DFT results

* amorphous SiO2 surface with 4.1 OH groups per nm², band of the O-H stretch of OH bonded to Si (2 modes per cell), cell area 1.5 nm²: r²SCAN+rVV10 (remark: one small patch, and a learned potential made the glass) avg. bond length (stretching bonds) 0.959 angstrom, longitudinal Cartesian force constant between the bonded atoms 50.8 eV/Å²
* bare β-Si3N4(0001), band of the symmetric Si-N stretch of N bonded to Hf and two Si (mixed with the skeletal bend at Si bonded to Cl, Hf and three N; one mode per cell) at the reacting site after the step HfCl4 → HfCl3* + Cl*, 1.5 nm² cell: r²SCAN+rVV10 (remark: the product may have lower forms) avg. bond length (stretching bonds) 1.726 angstrom, longitudinal Cartesian force constant between the bonded atoms 16.5 eV/Å²
* Si(111) with each topmost Si atom capped by a single H, band of the symmetric Mo-O stretch of O bonded to Mo (one mode per cell) at the reacting site after the step Si-H* + MoO2Cl2 → Si-MoO2Cl* + HCl, cell area 1.2 nm²: r²SCAN+rVV10 (remark: the product may have lower forms) avg. bond length (stretching bonds) 1.687 angstrom, longitudinal Cartesian force constant between the bonded atoms 48.7 eV/Å²
* OH-terminated α-Al2O3(0001) with 15.3 bridging OH nm⁻², band of the O-H stretch of OH bonded to two Al (the lower in wavenumber of 2 such; one mode per cell) at the reacting site before the step O-H* + SiMe3Cl → O-SiMe3* + HCl, cell area 1.4 nm²: r²SCAN+rVV10 avg. bond length (stretching bonds) 0.961 angstrom, longitudinal Cartesian force constant between the bonded atoms 49.2 eV/Å²
* hydroxylated m-HfO2(-111) surface (OH coverage: 2.3 nm⁻² terminal, 2.3 nm⁻² bridging), band of the S-C stretch of CH2 bonded to C and S (mixed with the rock of CH3 bonded to C; skeletal bend at Hf bonded to six O and S; one mode per cell) at the reacting site after the step OH* + EtSH → SEt* + H2O, cell area 1.3 nm²: GGA-PBEsol (remark: the product may have lower forms) avg. bond length (stretching bonds) 1.826 angstrom
* Ru(0001) with no preadsorbed species, band of the Ru-C stretch of CH2 bonded to C and three Ru (mixed with the skeletal bend at Ru bonded to C and 9 Ru; one mode per cell) at the reacting site before the step Et* + H* → C2H6 (earlier: C2H6 dissociates at a bond to H), cell area 1.0 nm²: GGA-PBEsol avg. bond length (stretching bonds) 2.160 angstrom
* W(110), with half a layer of O in threefold hollows (2×1), band of the antisymmetric W-O stretch of O bonded to three W (the higher in wavenumber of 2 such; 8 modes per cell), cell area 1.1 nm²: GGA-PBEsol avg. bond length (stretching bonds) 2.054 angstrom